## GaP, sheet
GGA-PBE results
frequency of the lowest Γ-point optical mode (negative values denote imaginary frequencies): -89.32 cm^-1